Calculated properties

compound, space group, lab value, method, computed band gap Eg [eV]
Zn₂GeSe₄, "I4̄2m, no. 121", -, HSE, 2.55
CsCl-type cobalt aluminide, -, "band gap = 0 eV (metallic, no gap)", r²SCAN, 0.00